Within rev-vdW-DF2 on r2SCAN+rVV10 geometries, one triplet O2 molecule in CaMgSi₂O₆ in the amorphous state (energetically preferred site in one glass model, centered 2.75 Å from the nearest atom of the unperturbed network, closest approach O–Mg at 2.72 Å) (remark: not checked against measurements; a learned potential made the glass; the search can miss sites where the gas takes an electron or reacts) is found to have a dissolution energy (referenced to the free gas, negative if favorable) of -0.22 eV.
An interstitial F atom in CoSi₂ (cobalt disilicide) [Fm3̄m, no. 225] (minimum-energy configuration, F uptake from F₂ gas) was studied in PBEsol on rescaled r2SCAN geometries (remark: not checked against measurements), where its solution energy without ZPE correction equals -0.58 eV and its solution energy including r2SCAN zero-point energy equals -0.56 eV.
Within optB86b-vdW on r2SCAN geometries, a Cd dopant on a N site in VN (vanadium(III) nitride) [P6̄m2, no. 187] (remark: not checked against measurements; a structure wasn't relaxed in its final electronic state) is found to have a Cd impurity formation energy, referenced to bulk Cd and N₂ of 13.00 eV.
Within PBEsol on r2SCAN geometries, Au on Mo's site in MoC [P-6m2] (rich limits set by the pure elements or spontaneous vacancies, ignoring other compounds) (remark: not checked against measurements) is found to have a solution energy of Au under Mo-rich conditions, relative to bulk Au of 4.81 eV and a solution energy of Au under C-rich conditions, relative to bulk Au of 4.36 eV.
Within DFT (r2SCAN), an interstitial vanadium atom in TaB₂ (tantalum diboride) [P6/mmm, no. 191] (remark: not checked against measurements; the ideal crystal is unstable in this method; it pushes an atom of B off its site) is found to have an E_sol(V) vs. bulk V of 7.69 eV.
Within DFT (r2SCAN), an extra Ni atom in amorphous ZrSiO4 (charge +3, Fermi level at mid-gap, mean over cells' lowest sites) (remark: not checked against measurements; a learned potential made the glass; charge or spin leaves the guest in some cells; an electronic state is unsure) is found to have a solution energy with bulk nickel as the reference state of 2.49 eV and an E_sol (ref. free Ni atom) of -2.10 eV.
An interstitial Re atom in ZrC (zirconium(IV) carbide) [Fm3̄m, no. 225] was studied in PBEsol on r2SCAN geometries (remark: not checked against measurements), where its E_sol(Re) vs. bulk Re equals 9.06 eV.
Within r2SCAN+rVV10 on r2SCAN geometries, Mg interstitial in a-SnO₂ (charge state +2, E_F at midgap, averaged over the lowest-energy site of each cell) (remark: not checked against measurements; a learned potential made the glass) is found to have a solution energy with bulk magnesium as the reference state of -6.59 eV and an E_sol (ref. free Mg atom) of -8.40 eV.
an extra Ag atom in amorphous La2Si2O7 (charge -1, Fermi level at mid-gap, mean over cells' lowest sites) was studied in DD-PBE0 on r2SCAN geometries (remark: not checked against measurements; a learned potential made the glass), where its E_sol (ref. free Ag atom) equals 1.15 eV.
Within HSE06 on r2SCAN geometries, Ni interstitial in a-Hf₂Si₂O₅N₂ (charge 0 e, most stable site in each amorphous cell, cell-averaged) (remark: not checked against measurements; a learned potential made the glass) is found to have an E_sol (ref. free Ni atom) of -2.23 eV.
Within PBEsol on r2SCAN geometries, W interstitial in a-Ta₃N₅ (charge state +3, E_F at midgap, averaged over the lowest-energy site of each cell) (remark: not checked against measurements; a learned potential made the glass; charge or spin leaves the guest in some cells; the glass settled further in some cells; an electronic state is unsure) is found to have a solution energy with bulk tungsten as the reference state of -3.07 eV and an E_sol (ref. free W atom) of -12.21 eV.
Within PBEsol on r2SCAN geometries, a single W impurity atom in glassy SiOₓ with x = 1.5 (charge 0 e, most stable site in each amorphous cell, cell-averaged) (remark: not checked against measurements; the glass is a bond-switching model) is found to have a solution energy with bulk tungsten as the reference state of 4.03 eV and an E_sol (ref. free W atom) of -5.12 eV.
Within optB86b-vdW on r2SCAN geometries, a Ca dopant on a Ti site in TiSi (titanium monosilicide) [Pnma, no. 62] (rich limits from the elemental reference phases or the onset of spontaneous vacancy formation, neglecting secondary compound phases) (remark: not checked against measurements) is found to have a solution energy of Ca under Ti-rich conditions, relative to bulk Ca of 2.16 eV and a solution energy of Ca under Si-rich conditions, relative to bulk Ca of 0.62 eV.
A vanadium dopant on a Rh site in RhAl (rhodium aluminide) [Pm3̄m, no. 221] was studied in optB86b-vdW on r2SCAN geometries (remark: not checked against measurements), where its solution energy of V relative to bulk V and bulk Rh equals 2.15 eV.
Within DFT (r2SCAN), a Bi dopant on an Al site in CuAl₂ (copper dialuminide) [I4/mcm, no. 140] (rich limits from the elemental reference phases or the onset of spontaneous vacancy formation, neglecting secondary compound phases) (remark: not checked against measurements) is found to have a solution energy of Bi under Cu-rich conditions, relative to bulk Bi of 1.44 eV and a solution energy of Bi under Al-rich conditions, relative to bulk Bi of 1.68 eV.
Within PBEsol on r2SCAN geometries, a Co dopant on a Si site in NiSi₂ (nickel disilicide) [Fm3̄m, no. 225] (rich limits from the elemental reference phases or the onset of spontaneous vacancy formation, neglecting secondary compound phases) (remark: not checked against measurements) is found to have a solution energy of Co under Ni-rich conditions, relative to bulk Co of -0.90 eV and a solution energy of Co under Si-rich conditions, relative to bulk Co of -0.22 eV.
Sn interstitial in a-MoN (starting positions at the largest voids, after relaxation, mean over sites) was studied in RPBE on r2SCAN geometries (remark: not checked against measurements; a learned potential made the glass), where its solution energy with bulk tin as the reference state equals 1.76 eV.
Within PBEsol on r2SCAN geometries, a Ru dopant on a Pd site in Pd₂Si (dipalladium silicide) [P6̄2m, no. 189] (most favorable crystallographically distinct site, rich conditions limited only by the pure elements or spontaneous vacancies, no other intermetallics or compounds included) (remark: not checked against measurements) is found to have a solution energy of Ru under Pd-rich conditions, relative to bulk Ru of 0.96 eV and a solution energy of Ru under Si-rich conditions, relative to bulk Ru of -0.19 eV.
A Ta dopant on a Ni site in Al₃Ni₂ [P3̄m1, no. 164] was studied in DFT (r2SCAN) (remark: not checked against measurements; may not be converged with the cell's size), where its solution energy of Ta relative to bulk Ta and bulk Ni equals 4.12 eV.
Within PBEsol on r2SCAN geometries, K interstitial in a-W₆₄B₂₀N₁₆ (starting positions at the largest voids, after relaxation, mean over sites) (remark: not checked against measurements; a learned potential made the glass) is found to have a solution energy with bulk potassium as the reference state of 4.29 eV.
Within RPBE on r2SCAN geometries, a Hf dopant on a Mo site in MoP (molybdenum monophosphide) [P6̄m2, no. 187] (remark: not checked against measurements) is found to have a solution energy of Hf relative to bulk Hf and bulk Mo of -0.53 eV.
Within PBEsol on r2SCAN geometries, Na on Si's site in Mo3Si [Pm-3n] (remark: not checked against measurements) is found to have a solution energy of Na relative to bulk Na and bulk Si of 4.98 eV.
A Ge dopant on a Si site in Ni₂Si (dinickel silicide) [Pnma, no. 62] (rich limits from the elemental reference phases or the onset of spontaneous vacancy formation, neglecting secondary compound phases) was studied in optB86b-vdW on r2SCAN geometries (remark: not checked against measurements), where its solution energy of Ge under Ni-rich conditions, relative to bulk Ge equals -0.87 eV and its solution energy of Ge under Si-rich conditions, relative to bulk Ge equals 0.74 eV.
A Ni dopant on a Mo site in AlMo₃ [Pm3̄n, no. 223] (rich limits from the elemental reference phases or the onset of spontaneous vacancy formation, neglecting secondary compound phases) was studied in DFT (r2SCAN) (remark: not checked against measurements), where its solution energy of Ni under Mo-rich conditions, relative to bulk Ni equals 1.25 eV and its solution energy of Ni under Al-rich conditions, relative to bulk Ni equals 0.91 eV.
Within DFT (r2SCAN), an Au dopant on an Ir site in IrO₂ (iridium(IV) oxide) [P4₂/mnm, no. 136] (remark: not checked against measurements) is found to have a solution energy of Au relative to bulk Au and bulk Ir of 3.68 eV.
a single Ir interstitial in densified amorphous SiO₂ (charge state -1, E_F at midgap, averaged over the lowest-energy site of each cell) was studied in r2SCAN+rVV10 on r2SCAN geometries (remark: not checked against measurements; the glass is a bond-switching model), where its solution energy with bulk iridium as the reference state equals 5.59 eV and its E_sol (ref. free Ir atom) equals -1.99 eV.
Within RPBE on r2SCAN geometries, a Zr dopant on a Nb site in Nb₄N₃ [I4/mmm, no. 139] (most favorable crystallographically distinct site, rich conditions limited only by the pure elements or spontaneous vacancies, no other intermetallics or compounds included) (remark: not checked against measurements) is found to have a solution energy of Zr under Nb-rich conditions, relative to bulk Zr of -1.13 eV and a solution energy of Zr under N-rich conditions, relative to bulk Zr of -2.50 eV.
Within optB86b-vdW on r2SCAN geometries, interstitial Cd in Ta4N3 [I4/mmm] (vacancy-ordered rock-salt structure) (remark: not checked against measurements) is found to have an E_sol(Cd) vs. bulk Cd of 7.78 eV.
Sr interstitial in a-Ta₂O₅ (charge state +2, E_F at midgap, averaged over the lowest-energy site of each cell) was studied in DFT (r2SCAN) (remark: not checked against measurements; a learned potential made the glass), where its solution energy with bulk strontium as the reference state equals -6.09 eV and its E_sol (ref. free Sr atom) equals -7.92 eV.
Within DFT (r2SCAN), W interstitial in a-HfO₂ (charge state +4, E_F at midgap, averaged over the lowest-energy site of each cell) (remark: not checked against measurements; a learned potential made the glass) is found to have a solution energy with bulk tungsten as the reference state of 1.48 eV and an E_sol (ref. free W atom) of -6.45 eV.
A Rh dopant on a Ni site in NiSi (nickel monosilicide) [Pnma, no. 62] was studied in PBEsol on r2SCAN geometries (remark: not checked against measurements), where its solution energy of Rh relative to bulk Rh and bulk Ni equals -0.50 eV.
Pt interstitial in a-TiB₂ (starting positions at the largest voids, after relaxation, mean over sites) was studied in RPBE on r2SCAN geometries (remark: not checked against measurements; a learned potential made the glass; the glass settled further at some sites; an estimate, as the glass settled further at some sites), where its solution energy with bulk platinum as the reference state equals -0.54 eV.